According to DFT (r2SCAN), Ga₄AlAs₂Sb₃ [Imm2, #44] has a formation energy from the elements of -0.31 eV per atom.
According to DFT-PBEsol, Fe₆InGe [P4/mmm, #123] has a formation energy from the elements of 0.02 eV per atom.